{"compound": "NaCu2Ag3Cl6", "space_group": "C2, #5", "method": "TM", "average electron effective mass [mₑ]": 0.29}